Formula & Symmetry & Theory & Result \\
\hline
ZnSnS₂O₈ & No. 148 & r²SCAN & linear pressure coefficient of E_g 95.4 meV/GPa; calculated band gap volume deformation potential -6.57 eV; calculated V(∂E_g^dir/∂V) -9.26 eV; bulk modulus B 68.9 GPa \\
WTa₃B₄ & No. 38 & r²SCAN & interband contribution to ε_2 at 0.5 eV 51; interband contribution to ε_2 at 0.75 eV 33; interband contribution to ε_2 at 1 eV 29; interband contribution to ε_2 at 1.25 eV 27; interband contribution to ε_2 at 1.5 eV 27; interband contribution to ε_2 at 2 eV 21 \\
K₂IF₇ & No. 15 & r²SCAN & ⟨V_Bader⟩(K) 19.9 Å3; ⟨V_Bader⟩(I) 11.3 Å3; ⟨V_Bader⟩(F) 15.2 Å3 \\
YCeLiS₄ & No. 74 & r²SCAN+rVV10 & ⟨V_Bader⟩(Li) 4.2 Å3; ⟨V_Bader⟩(Ce) 18.3 Å3; ⟨V_Bader⟩(Y) 14.3 Å3; ⟨V_Bader⟩(S) 34.8 Å3 \\